Crystal & System & Method & Remark & Mean nearest-neighbour distance of aluminum [angstrom] & Shortest nearest-neighbour bond length at the aluminum atom [angstrom] & Longest bond length around Al [angstrom] & Al displacement from the substitutional site [angstrom] & Mean undoped-host bond length at the substitution site [angstrom] \\
\hline
Zn₂SnO₄ (P₄₁₂₂) containing 7.7×10²⁰ cm⁻³ substitutional Al on Zn sites (3.12% site fraction) & neutral dopants in a periodic supercell, site with 6 O neighbours, lattice fixed at the undoped host's r2SCAN values, site symmetry 2 & r2SCAN & not checked against measurements & 1.950 & 1.904 & 2.007 & 0.06 & 2.123 \\